Calculated properties

According to r2SCAN, YScZr6Cu4 (I4mm) has an average volume per atom of 19.9 Å^3/atom.

According to HSE06, cubic Nb7WCo16 (P-43m) has an average volume per atom of 12.2 Å^3/atom.

At the r2SCAN level, La8Ag6CuAu (I4/mmm) shows an average volume per atom of 27.2 Å^3/atom.

According to r2SCAN+D3(BJ), Ga2SnI6 (R3) has an average volume per atom of 40.6 Å^3/atom.

According to PET-OMAD-S (machine-learned potential), orthorhombic CuFe2S3 (Pnma) has an average volume per atom of 14.6 Å^3/atom.

At the PET-OMAD-S (machine-learned potential) level, monoclinic ZnHgSeTe (C2) shows an average volume per atom of 28.1 Å^3/atom.

At the PBEsol level, monoclinic Hg2Tl4SeO (P2/m) shows an average volume per atom of 27.0 Å^3/atom.

According to SevenNet-0 (machine-learned potential), monoclinic Al8As3PSb4 (C2) has an average volume per atom of 26.0 Å^3/atom.

According to rev-vdW-DF2, triclinic Nb2Pt2S4Te3Se (P1) (remark: doubtful: it relaxed to a cell whose proportions differ from the given one's by over 8%) has an average volume per atom of 22.0 Å^3/atom.

According to r2SCAN, orthorhombic aluminum(II) oxide (Immm) has an average volume per atom of 12.5 Å^3/atom.

At the PBEsol level, tetragonal Mg3ZnIn2 (P4/mmm) shows an average volume per atom of 20.8 Å^3/atom.

According to PBEsol, Mn2Fe3Ni3 (P4mm) (remark: doubtful: the cells may be in different spin or electronic states, so their differences needn't come from the stated change) has an average volume per atom of 10.6 Å^3/atom.

According to SevenNet-0 (machine-learned potential), monoclinic Li3Al2GaO6 (C2/m) has an average volume per atom of 8.6 Å^3/atom.

According to HSE06, tetragonal Pt5SbSi (P4/mmm) has an average volume per atom of 16.0 Å^3/atom.

At the HSE06+D3(BJ) level, HfSe5 (Cmcm) shows an average volume per atom of 24.4 Å^3/atom.

At the HSE06+D3 level, HfZr2S3Se3 (Cm) shows an average volume per atom of 24.5 Å^3/atom.